With HSE06 on r2SCAN+rVV10 geometries, we obtain for a freestanding (001)-oriented HfO2 thin film 3 cation layers thick, cut from the ferroelectric orthorhombic Pca2_1 phase (polar c axis, F⁻ adsorption on the positive face and F-for-O substitution on the negative face, 1 of each per 26 Å² surface cell) (remark: this method missed its lab check; the k-mesh can miss a band edge) a bulk-referenced ionization potential of the positively polarized surface of 7.63 eV and an IP (bulk VBM, P⁻ surface) of 9.05 eV.